Compound, Space group, Functional, Mean interatomic distance between sulfur and its 6 nearest neighbouring atoms [Å]
Sn2Pb6Se5S3, No. 6, PBEsol, 2.953
Mg3STe2, No. 12, r²SCAN, 2.738